First-principles data

According to DFT-r2SCAN, CaZnSn2 (space group R-3m, No. 166) has a formation energy of -0.37 eV per atom.
According to r²SCAN+rVV10, YCuNiS4 (space group Cm, No. 8) has an atomic volume of 18.9 Å³ per atom.
According to DFT-r2SCAN, Ti8VCo (space group P4/m) has a maximum on-site magnetic moment of 2.12 μ_B, a magnetic polarization J of 0.00 T, an abs(P(EF)) of 3 % and an E(lowest non-FM order) − E(FM) of -84 meV per magnetic atom.
According to r²SCAN+rVV10, AgBiTeSe (space group R3m, No. 160) has a net spin moment of 0.00 μB/atom.
At the DFT-r2SCAN level, Hf6FeTe2 (space group P-62m, No. 189) shows an atomic volume of 20.4 Å³ per atom.
At the DFT-r2SCAN level, CaC2As2 (space group P-1, No. 2) shows a D_calc of 3.90 g cm⁻³, a decomposition energy (negative if stable) of 52 meV/atom, an atomisation energy per atom of 5.09 eV per atom and a D(EF) of 0.11 per eV per atom.
At the r²SCAN+rVV10 level, Cr2Si (space group P42/mmc) shows a formation energy of -0.13 eV per atom.
According to DFT-r2SCAN, CoFeNb2Te4 (space group P3m1, No. 156) has a D_calc of 6.68 g cm⁻³, a decomposition energy (negative if stable) of 81 meV/atom and an atomisation energy per atom of 4.30 eV per atom.